Simulation summary

We ran r2SCAN on Ca2PdSn3 [Cm] and found that its C$_{44}$ is 27.0 GPa, its C$_{55}$ is 26.9 GPa, its C$_{66}$ is 27.5 GPa, its C$_{15}$ is 4.4 GPa, its C$_{25}$ is 11.3 GPa and its C$_{35}$ is 4.3 GPa.
We ran r2SCAN+rVV10 on Ba$_2$SiSe$_4$ [P2$_1$/m, #11] and found that its C$_{11}$ is 54.4 GPa, its C$_{12}$ is 13.8 GPa, its C$_{13}$ is 25.5 GPa, its C$_{22}$ is 65.9 GPa, its C$_{23}$ is 18.3 GPa and its C$_{33}$ is 59.0 GPa.
We ran r2SCAN on Ba$_5$Ho$_8$Zn$_4$O$_{21}$ [I4/m, #87] and found that its C$_{11}$ is 240 GPa, its C$_{12}$ is 82.3 GPa, its C$_{13}$ is 71.2 GPa, its C$_{33}$ is 298 GPa, its C$_{44}$ is 44.8 GPa and its C$_{66}$ is 64.3 GPa.
We ran r2SCAN+rVV10 on Ba$_2$HfS$_4$ [P2$_1$/m, #11] and found that its C$_{11}$ is 55.3 GPa, its C$_{12}$ is 15.8 GPa, its C$_{13}$ is 32.3 GPa, its C$_{22}$ is 48.8 GPa, its C$_{23}$ is 17.2 GPa and its C$_{33}$ is 73.0 GPa.
We ran r2SCAN+rVV10 on MnN$_2$O$_2$ [P2$_1$/m, #11] and found that its C$_{46}$ is 0.8 GPa.
We ran r2SCAN+rVV10 on TaNb$_2$Te$_6$ [Cm, #8] and found that its C$_{11}$ is 50.4 GPa, its C$_{12}$ is 26.5 GPa, its C$_{13}$ is 22.4 GPa, its C$_{22}$ is 103 GPa, its C$_{23}$ is 22.2 GPa and its C$_{33}$ is 108 GPa.
We ran r2SCAN on La$_2$Ir$_3$AuGe$_4$ [P-4m2, #115] (remark: elastically unstable) and found that its C$_{11}$ is 207 GPa, its C$_{12}$ is 94.5 GPa, its C$_{13}$ is 123 GPa, its C$_{33}$ is 220 GPa, its C$_{44}$ is 51.8 GPa and its C$_{66}$ is -1.8 GPa.
We ran r2SCAN on ScNi$_4$Si$_2$ [P4$_2$/mnm, #136] and found that its C$_{11}$ is 227 GPa, its C$_{12}$ is 135 GPa, its C$_{13}$ is 162 GPa, its C$_{33}$ is 262 GPa, its C$_{44}$ is 101 GPa and its C$_{66}$ is 101 GPa.
We ran r2SCAN+U on Ca$_2$NiSbO$_6$ [P-1, #2] and found that its C$_{45}$ is 3.6 GPa, its C$_{46}$ is -2.2 GPa and its C$_{56}$ is 3.0 GPa.
When Sc$_3$AsSe$_2$ [C2/m, #12] is calculated with r2SCAN, the C$_{44}$ is 68.0 GPa, the C$_{55}$ is 68.1 GPa, the C$_{66}$ is 54.2 GPa, the C$_{15}$ is -20.0 GPa, the C$_{25}$ is 20.1 GPa and the C$_{35}$ is 0.0 GPa.
When NbIrZn [P-62m] is calculated with r2SCAN, the C$_{11}$ is 364 GPa, the C$_{12}$ is 186 GPa, the C$_{13}$ is 152 GPa, the C$_{33}$ is 297 GPa and the C$_{44}$ is 60.0 GPa.
When Sc3Ni2PdGa3 [P-62m] is calculated with r2SCAN, the C$_{11}$ is 196 GPa, the C$_{12}$ is 82.6 GPa, the C$_{13}$ is 102 GPa, the C$_{33}$ is 132 GPa and the C$_{44}$ is 60.5 GPa.
We ran r2SCAN on Rh3CuAl4 [Pmmm] and found that its C$_{11}$ is 308 GPa, its C$_{12}$ is 143 GPa, its C$_{13}$ is 143 GPa, its C$_{22}$ is 336 GPa, its C$_{23}$ is 93.0 GPa and its C$_{33}$ is 325 GPa.
We ran r2SCAN+rVV10 on C$_6$H$_4$CuN$_4$O$_2$ [P2$_1$/c, #14] and found that its C$_{11}$ is 30.6 GPa, its C$_{12}$ is 17.4 GPa, its C$_{13}$ is 15.4 GPa, its C$_{22}$ is 24.9 GPa, its C$_{23}$ is 19.7 GPa and its C$_{33}$ is 40.2 GPa.
We ran r2SCAN on Lu$_2$Te$_4$O$_{11}$ [C2/c, #15] and found that its C$_{44}$ is 43.7 GPa, its C$_{55}$ is 54.1 GPa, its C$_{66}$ is 54.3 GPa, its C$_{15}$ is -18.6 GPa, its C$_{25}$ is -10.0 GPa and its C$_{35}$ is -25.9 GPa.
We ran r2SCAN on La$_3$Y$_3$Al$_{22}$ [Cm, #8] and found that its C$_{11}$ is 143 GPa, its C$_{12}$ is 53.5 GPa, its C$_{13}$ is 34.1 GPa, its C$_{22}$ is 128 GPa, its C$_{23}$ is 52.4 GPa and its C$_{33}$ is 146 GPa.